Calculated properties

| formula | symmetry | functional | formation energy from the elements [eV/atom] |
|---|---|---|---|
| Hg2CuBS4 | I-42m, No. 121 | r2SCANh | -0.30 |
| Pd2K3O4 | Cmcm, No. 63 | r2SCAN | -1.16 |
| Pb2Sb2O7 | Ima2 | r2SCANh | -1.49 |
| Sc5SbTe4 | R-3m | r2SCAN+rVV10 | -1.32 |
| In4Sb2S9 | P21/m | r2SCAN | -0.54 |
| Be2MgS3 | Cc, No. 9 | HSE06 | -1.26 |
| Ga5P3Se3 | Cc | r2SCAN+rVV10 | -0.59 |
| Pd2Li2Si | I4/mmm, No. 139 | r2SCAN+rVV10 | -0.41 |